Task: estimate the MS-PBEl result for a Li₂ZnSi(0001) slab in P6₃/mmc (16.3 Å film) (remark: doubtful).
Answer: work function 2.1 eV

Q: What does DFT-PBEsol give for the (100) surface of FeNbGe2 in P4/nmm (3.6 Å film)?
A: The work function is 4.4 eV.

Task: estimate the DFT-PBEsol result for an AuCu₂SiS₄(100) slab in I4̄2m (13.4 Å film).
Answer: work function 6.0 eV

Task: estimate the DFT-PBEsol result for a CrTi₂ZrN₄(112̄0) slab in R3m (6.1 Å film).
Answer: work function 3.4 eV

Task: estimate the HSE12 result for a (112̄0)-cut slab of BaNiF₆ (about 11 Å thick, with Cl for the outermost F) (remark: doubtful: this k-mesh is coarse for a metal).
Answer: work function 5.8 eV

Q: What does DFT (LDA) give for a Nb₅Mo(010) slab in Cmmm (6.8 Å film)?
A: The work function is 4.4 eV.

Task: estimate the DFT (r2SCAN) result for the (001) surface of VGe2O6 in C2/c (7.8 Å film).
Answer: work function 7.1 eV

Task: estimate the r2SCAN+D3(BJ)-ATM result for the (100) surface of Pd6CuAl2 in Fmmm (8.0 Å film).
Answer: work function 4.7 eV

Q: What does DFT (r2SCAN) give for a SrSb₂(010) slab in P2₁/m (8.7 Å film)?
A: The work function is 3.4 eV.

Q: What does DFT (LDA) give for a Zr₂N(101̄0) slab in P3̄m1 (14.1 Å film)?
A: The work function is 2.5 eV.

Q: What does HISS give for the (11-20) surface of Sc3C in R-3m (8.2 Å film)?
A: The work function is 3.1 eV.

Q: What does hybrid DFT (HSE06) give for a TiRhAs(101̄0) slab in P6̄2m (5.6 Å film)?
A: The work function is 4.1 eV.

Task: estimate the HSEsol result for the (111) surface of YbTl3 in Pm-3m (10.9 Å film) (remark: doubtful).
Answer: work function 3.7 eV

Q: What does hybrid DFT (HSE06) give for a TaWGe₂Si₂(110) slab in P4/mmm (4.6 Å film)?
A: The work function is 4.5 eV.

Q: What does DFT-PBEsol give for an YZr₂Ga(010) slab in Cmcm (10.3 Å film)?
A: The work function is 3.0 eV.

Task: estimate the BEEF-vdW result for the (110) surface of Sc2SbTe in P4/mmm (14.5 Å film).
Answer: work function 3.8 eV

Q: What does DFT (r2SCAN) give for the (100) surface of BaIrGe in P4/nmm (4.2 Å film) (remark: doubtful)?
A: The work function is 2.6 eV.

Q: What does DFT (r2SCAN) give for a PdIn(100) slab in C2/m (12.2 Å film)?
A: The work function is 4.3 eV.

Q: What does optPBE-vdW give for a Ta₂NbWC₃(112̄0) slab in R3m (6.2 Å film)?
A: The work function is 4.2 eV.

Task: estimate the hybrid DFT (HSE06) result for a Mo₂PtC(101̄0) slab in P3̄m1 (7.5 Å film).
Answer: work function 4.3 eV

Task: estimate the MGGAC result for the (100) surface of Sc3SnO in P4/mbm (12.3 Å film).
Answer: work function 2.8 eV

Q: What does DFT (r2SCAN) give for the (11-20) surface of Sn3Ge4C in P3m1 (8.1 Å film)?
A: The work function is 4.7 eV.

Q: What does DFT-PBEsol give for a (101̄0)-cut slab of Nb₂IrAl₃ (about 9 Å thick (on the ordered crystal's own axes), with Cu for the outermost Al)?
A: The work function is 4.2 eV.

Q: What does rVV10 give for a sheet of Ti2SbTe2 in R-3m (3 layers)?
A: The work function is 4.9 eV.